DFT results

DFT-PBEsol run on Rb2CaSn2Se4 (C2/m) finished: effective mass of electrons = 0.29 mₑ
DFT-PBEsol run on L12 CrPt3 (Pm-3m), substitutional Ta on the Pt site (Ta_Pt), substitution level 1/24 finished: unit-cell edge length a = 3.870 Å, average nearest-neighbor distance at the 12-coordinate dopant site = 2.727 Å, change in average atomic volume = 0.621 %
DFT-PBEsol run on RuFeRhGa(110) (F-43m), 6.3 Å slab finished: density of states within about 0.2 eV of the Fermi energy = 1.081 states/eV per atom, degree of spin polarisation around E_F = 10.99 %, maximum site-projected spin moment = 3.027 μB
DFT-PBEsol run on Mn2Al (I4/mmm) finished: density of states within about 0.4 eV of the Fermi energy = 0.799 states/eV per atom
DFT-HSE06 run on MgCd2STe2 (P3m1) finished: calculated minimum direct band gap = 1.326 eV
DFT-r2SCAN run on eta-Ti4Cu2O, substitutional Zn on the Cu site (Zn_Cu), substitution level 1/8 finished: unit-cell edge length a = 11.41 Å, average nearest-neighbor distance at the 12-coordinate dopant site = 2.723 Å, change in average atomic volume = 0.479 %
DFT-r2SCAN run on Ti4NbRu5(110) (P4/mmm), 6.5 Å slab finished: work function Φ = 4.6 eV
DFT-PBEsol run on Ti5Ru (P4/mmm) (remark: without LO-TO splitting) finished: highest Γ-point phonon frequency = 311 cm^-1